| formula | symmetry | case | method | remark | result |
|---|---|---|---|---|---|
| K6 O2 Te1 | P-31m | - | mBJ | - | theoretical E$_{g}$ 3.52 eV |
| Y-Au-In compound Y$_{3}$Au$_{2}$In | P4/mmm | under biaxial strain of -2% in the (100) plane | DFT-HSE06 | without LO-TO splitting | highest phonon wavenumber at q = 0 (without LO–TO splitting) 174 cm^-1 |
| RbScMnCl$_{6}$ (rubidium scandium manganese chloride) | P312 | - | DFT-HSE06 | - | net spin moment 0.56 μ_B/atom |
| Li-Zn-Sn compound LiZnSn | F-43m | - | DFT-r2SCAN | - | cell volume per atom 19.2 A^3/atom |
| ordered Mg$_{0.5}$Zn$_{0.5}$Se | R3m | - | DFT-PBEsol | - | ε$_{s}$ 8.8 |
| V-Fe-Ni compound VFe$_{2}$Ni$_{9}$ | Immm | - | DFT-PBEsol | - | energy of mixing ΔE$_{mix}$ (reference states: VNi$_{3}$ and FeNi$_{3}$, both in space group I4/mmm) 12.38 meV atom⁻¹; ν$_{H}$ 0.297; polycrystalline longitudinal elastic wave velocity v$_{l}$ 6.417 km/s; isotropic aggregate V$_{S}$ 3.445 km/s; Debye temperature (elastic) 520.8 K |
| Ba$_{2}$Cu$_{3}$AgO$_{4}$ (barium copper silver oxide) | C2/m | uniaxial [010] strain of -1% | PET-OMAD-S (machine-learned potential) | - | cell volume per atom 16.6 A^3/atom |
| Zr2TaNbGe2 | Immm | - | DFT-PBEsol | - | formation energy from the elements -0.74 eV atom⁻¹ |